According to r2SCAN meta-GGA, tetragonal Pt2Pd4Mg2P in I4/mmm, tetragonal has an optical absorption per unit volume of a small spherical particle in water between 400 and 700 nm of 22 μm²/μm³ and an optical absorption per unit volume of a small spherical particle in water between 700 and 1350 nm of 4.7 μm²/μm³.
According to r2SCAN meta-GGA, hexagonal V5Ta in P6_3/mmc, hexagonal has an optical absorption per unit volume of a small spherical particle in water between 400 and 700 nm of 9.7 μm²/μm³ and an optical absorption per unit volume of a small spherical particle in water between 700 and 1350 nm of 2.9 μm²/μm³.
At the r2SCAN meta-GGA level, W4Cr3 in P6/mmm shows an optical absorption per unit volume of a small spherical particle in water between 400 and 700 nm of 8.8 μm²/μm³ and an optical absorption per unit volume of a small spherical particle in water between 700 and 1350 nm of 3.5 μm²/μm³.
At the r2SCAN meta-GGA level, orthorhombic Ba2Si3 in Cmcm, orthorhombic shows an optical absorption per unit volume of a small spherical particle in water between 400 and 700 nm of 13 μm²/μm³ and an optical absorption per unit volume of a small spherical particle in water between 700 and 1350 nm of 12 μm²/μm³.